First-principles data

Calculations on the point defect V_{Ba}⁰ (site 1 of 2) in Ba3HfPb2O9 (space group P4/mmm, #123) (pure-element reservoirs, 30-atom supercell) with SCAN (remark: doubtful: it includes the strain energy of another functional's geometry) yield a formation enthalpy of 9.93 eV.

With PBE+D3(BJ), we obtain for the point defect H_{i}⁰ in Si3CO8 (space group C2, #5) (pure-element reservoirs, 24-atom supercell) (remark: doubtful: it includes the strain energy of another functional's geometry) a formation enthalpy of 1.42 eV.

Calculations on the point defect V_{Ta}⁰ in Li2TaNbO6 (space group R3, #146) (pure-element reservoirs, 40-atom supercell) with MACE-MPA-0 (machine-learned potential) yield a formation enthalpy of 17.28 eV.

With MACE-MPA-0 (machine-learned potential), we obtain for the point defect V_{Ag}⁰ in α′-Ag3In (32-site supercell, μ_Ag at the Ag-rich limit) a formation enthalpy of 0.52 eV.

Calculations on a neutral Ge-on-C antisite (next to 1 Ge and 3 Si) in GeSiC2 (space group R3m) (28-atom cell, from the pure elements) with PBE+D3(BJ) (remark: doubtful: it includes the strain energy of another functional's geometry) yield a formation enthalpy of 2.58 eV.

With MACE-MPA-0+D3(BJ) (machine-learned potential), we obtain for the point defect N_{i}⁰ in Ge2SiN4 (space group Cc, #9) (pure-element reservoirs, 28-atom supercell) a formation enthalpy of 3.03 eV.

Calculations on the point defect V_{O}⁰ (site 1 of 3) in SiGe3O8 (space group Immm, #71) (pure-element reservoirs, 36-atom supercell) with MACE-MPA-0 (machine-learned potential) yield a formation enthalpy of 4.72 eV.

Calculations on the point defect Pt_{Ni}⁰ in MoPtNi (space group Imm2, #44) (pure-element reservoirs, 27-atom supercell) with r2SCAN yield a formation enthalpy of -0.27 eV.

Calculations on a neutral Rh-on-Ru antisite in Ru2RhNiAl4 (space group R-3m) (32-atom cell, from the pure elements) with PBEsol (remark: doubtful: it includes the strain energy of another functional's geometry) yield a formation enthalpy of -0.73 eV.

Calculations on a neutral S-on-Pt antisite (next to 3 S and 3 Se) in Pt2S2SeTe (space group P3m1) (24-atom cell, from the pure elements) with PET-MAD-S 1.6 (machine-learned potential) (remark: doubtful: it includes the strain energy of another functional's geometry) yield a formation enthalpy of 2.78 eV.

Calculations on the point defect V_{O}⁰ (site 1 of 2) in SrSO3 (strontium sulfite) (space group P21/m, #11) (pure-element reservoirs, 30-atom supercell) with SevenNet-0+D3(BJ) (machine-learned potential) yield a formation enthalpy of 3.65 eV.

With r2SCAN, we obtain for the point defect O_{i}⁰ in TaNbCo6 (space group P-6m2, #187) (pure-element reservoirs, 24-atom supercell) a formation enthalpy of -1.06 eV.

With PBE+D3(BJ), we obtain for the point defect Vac_{Se}⁰ (next to 3 V) in VNbSe4 (space group P-6m2, #187) (pure-element reservoirs, 24-atom supercell) a formation enthalpy of 2.08 eV.

With PBEsol, we obtain for the point defect O_{i}⁰ in HfZrSi2O8 (space group Pm, #6) (pure-element reservoirs, 24-atom supercell) (remark: doubtful: it includes the strain energy of another functional's geometry) a formation enthalpy of 1.13 eV.

Calculations on a neutral Mg vacancy in MgCuO3 (space group R-3) (40-atom cell, from the pure elements) with r2SCAN (remark: doubtful) yield a formation enthalpy of 8.23 eV.

With PBEsol, we obtain for a neutral H interstitial in WO3 (space group Pm-3m) (32-atom cell, W-rich) (remark: doubtful) a formation enthalpy of 2.35 eV.

With PET-OMAD-S (machine-learned potential), we obtain for a neutral Se vacancy (next to 3 Ti) in TiSnSe4 (space group P-3m1) (24-atom cell, from the pure elements) (remark: doubtful: it includes the strain energy of another functional's geometry) a formation enthalpy of 2.22 eV.

With r2SCAN, we obtain for the point defect V_{Li}⁰ (site 2 of 2) in Li3In (space group I4/mmm, #139) (32-site supercell, μ_Li at the Li-rich limit) a formation enthalpy of 1.02 eV.

With AM05, we obtain for the point defect Vac_{O}⁰ (next to 1 Nb and 2 V) in NbVO5 (space group P1, #1) (pure-element reservoirs, 28-atom supercell) (remark: doubtful: it includes the strain energy of another functional's geometry) a formation enthalpy of 2.42 eV.

With SCAN, we obtain for the point defect V_{Zr}⁰ in HfZrTiN3 (space group Imm2, #44) (pure-element reservoirs, 30-atom supercell) (remark: doubtful: it includes the strain energy of another functional's geometry) a formation enthalpy of 2.25 eV.

Calculations on a neutral Se vacancy (site 1 of 3) in Mg4TeSe3 (space group R3m) (under -3% of biaxial strain in the (0001) plane (on the ordered crystal's own axes), 32-atom cell, from the pure elements) with PET-OMAD-S+D3(BJ) (machine-learned potential) yield a formation enthalpy of 3.96 eV.

With PBE, we obtain for a neutral P-on-Ga antisite in wurtzite GaP (space group P63mc) (under -1.5% of biaxial strain in the (0001) plane, 36-atom cell, P-rich) a formation enthalpy of 1.77 eV.

With PBEsol, we obtain for the point defect V_{C}⁰ in Ti2CGe MAX phase (space group P63/mmc, #194) (pure-element reservoirs, 32-atom supercell) (remark: doubtful) a formation enthalpy of 3.06 eV.

Calculations on the point defect Ti_{i}⁰ in tetragonal perovskite lead titanate (pure-element reservoirs, 30-atom supercell) with PBE yield a formation enthalpy of 0.82 eV.

Calculations on a neutral Se-on-Sb antisite in a sheet of ScSbSeTe2 (35-atom cell, from the pure elements) with PBEsol yield a formation enthalpy of 1.02 eV.

With PBE, we obtain for the point defect N_{i}⁰ in TiTaC2 (space group R-3m, #166) (pure-element reservoirs, 28-atom supercell) (remark: doubtful: it includes the strain energy of another functional's geometry) a formation enthalpy of 4.26 eV.

With PBE+D3(BJ), we obtain for the point defect V_{Mo}⁰ in WMoS2Te2 (space group P3m1, #156) (pure-element reservoirs, 24-atom supercell) a formation enthalpy of 3.99 eV.

Calculations on a neutral Si-on-Ge antisite in W2GeSi3 (space group P2/m) (24-atom cell, from the pure elements) with SevenNet-0 (machine-learned potential) yield a formation enthalpy of -0.62 eV.

With PBEsol, we obtain for a neutral N vacancy (next to 2 Nb, 3 W and 1 Zr) in ZrNbW2N4 (space group Pmm2) (32-atom cell, from the pure elements) a formation enthalpy of 1.80 eV.

Calculations on a neutral S interstitial in Sn4S7Se (space group R3m) (24-atom cell, from the pure elements) with PBE+D3 (remark: doubtful: it includes the strain energy of another functional's geometry) yield a formation enthalpy of 0.89 eV.

With r2SCAN, we obtain for the point defect Sn_{Ge}⁰ (next to 4 Si) in SnGe5Si2 (space group P3m1, #156) (pure-element reservoirs, 32-atom supercell) a formation enthalpy of 0.35 eV.

Calculations on the point defect V_{O}⁰ in CdSiMoO6 (space group P312, #149) (pure-element reservoirs, 27-atom supercell) with PBE (remark: doubtful: it includes the strain energy of another functional's geometry) yield a formation enthalpy of 3.65 eV.